Task: estimate the MACE-MPA-0 (machine-learned potential) result for CuAu-ordered Ga2AsSb (P-4m2) (+2.4% biaxial strain in the (001) plane).
Answer: strain-induced change in total energy 6.308 meV atom⁻¹ and avg. in-plane stress (+ = tension) 1.532 GPa

Task: estimate the r²SCAN+rVV10 result for rhombohedral ordered AlTe0.5Se0.5 (R3m) (remark: doubtful).
Answer: conduction-band effective mass 0.41 m_e

Q: What does GGA-PBEsol give for monoclinic ordered Zn0.25Hg0.75Te (Cm)?
A: The formation energy per atom is -0.17 eV per atom.

Task: estimate the PBEsol+D3 result for MgZnSe2 (P3m1) (+2.25% uniaxial strain along [0001]).
Answer: atomic volume 24.4 Å3/atom

Q: What does GGA-PBE give for tetragonal cadmium chloride (P4_2/mnm)?
A: The hole effective mass (harmonic mean over directions) is 1.877 m_e.

Q: What does optB88-vdW give for monoclinic Sr2HfSnO6 (C2/m) (at 4.5 GPa)?
A: The atomic volume is 13.4 Å3/atom.

Task: estimate the rev-vdW-DF2 result for trigonal Ge3S2Se4 (P-3m1).
Answer: mean density of states in a window of roughly ±0.2 eV centred on EF 0.243 states/eV per atom

Q: What does r²SCAN+D4 give for monoclinic Cd3Te3O10 (P2_1)?
A: The computed VBM–CBM gap is 2.51 eV.

Q: What does PET-OMat-S+D3(BJ) (machine-learned potential) give for trigonal HfSiC2 (P3m1)?
A: The formation energy per atom is -0.14 eV per atom.

Q: What does PBE+D3(BJ) give for SnCdO2 (P21/m) (on the lattice of SnZnO2)?
A: The mean nearest-neighbour distance is 2.080 angstrom and the average distance from the Cd site to its 4 nearest neighbors is 2.236 angstrom.

Q: What does PET-OMat-S (machine-learned potential) give for trigonal Co3Cu (P-3m1) (-0.75% biaxial strain in the (11-20) plane)?
A: The atomic volume is 11.0 Å3/atom.

Q: What does PBE+D3(BJ) give for rhombohedral ordered In0.5Ga0.5Se (R3m)?
A: The minimum optical phonon frequency ω_min at the Γ point (imaginary modes negative) is 48.13 cm-1.